First-principles data

| formula | symmetry | system | theory | remark | formation enthalpy change of the defect in charge state -1 with -2% equibiaxial strain in the (001) plane, Fermi energy at the valence-band edge [meV] |
|---|---|---|---|---|---|
| rutile germanium(IV) oxide | No. 136 | mercury dopant on a germanium site, lowest formation energy configuration for each q | HSE06 | the supercell may bias an open shell's anisotropy; it may have changed its form; not checked against measurements | 517 |